Task: estimate the HSE06 + SOC result for the AlₓGa₁₋ₓP (x = 0.875)/AlₓGa₁₋ₓP (x = 0.1875) heterojunction grown on GaP(001).
Answer: band offset CBM(second layer) − CBM(first layer) 0.438 eV, band offset VBM(first layer) − VBM(second layer) -0.408 eV, theoretical E_g(first layer) 2.203 eV and theoretical E_g(second layer) 2.233 eV

Task: estimate the a dielectric-dependent hybrid + SOC result for the BaSnO₃/SrₓPb₁₋ₓSnO₃ (x = 0.5) heterojunction grown on PrScO₃(001).
Answer: band offset VBM(first layer) − VBM(second layer) -1.092 eV, theoretical E_g(first layer) 3.555 eV and theoretical E_g(second layer) 3.325 eV

Task: estimate the r2SCAN result for the YRh–c-BN(110) interface.
Answer: areal energy density of the interface 2.55 J/m^2

Q: What does r²SCAN+rVV10 give for the CuZn(110)–1L ZrS₃ interface?
A: The W_ad (unrelaxed) is 0.612 J/m^2, the interfacial spacing is 2.634 angstrom, the contact work function is 4.803 eV and the E_vac(with sheet) − E_vac(without sheet) is -0.133 eV.

Q: What does a dielectric-dependent hybrid + SOC give for the LaₓBi₁₋ₓAlO₃ (x = 0.5)/LaₓY₁₋ₓAlO₃ (x = 0.5) heterojunction grown on La₀.₅Y₀.₅AlO₃(001)?
A: The band offset VBM(first layer) − VBM(second layer) is 0.653 eV, the theoretical E_g(first layer) is 3.582 eV and the theoretical E_g(second layer) is 6.691 eV.

Task: estimate the a dielectric-dependent hybrid + SOC result for the Ba₀.₅Sr₀.₅Zr₀.₂₅Ti₀.₇₅O₃/LaAlₓIn₁₋ₓO₃ (x = 0.5) heterojunction grown on SrTiO₃(001) (remark: this method failed a lab check: barrier for electrons).
Answer: band offset CBM(second layer) − CBM(first layer) 2.498 eV

Task: estimate the r²SCAN+rVV10 result for an AgInO₂(011̄2)/cubic C(111) junction.
Answer: closest atomic contact across the interface 1.41 angstrom

As measured, Bi on C (graphite) has a work of adhesion of 0.095 J/m² (liquid metal, contact angle).
Task: estimate the r²SCAN+rVV10 result for the Bi(0001)/graphite-type C(0001) interface (remark: this method failed its lab check).
Answer: interfacial work of separation 0.28 J/m^2, adhesion work (no more than twice the surface energy of the metal) 0.28 J/m^2 and angle of contact 96 degrees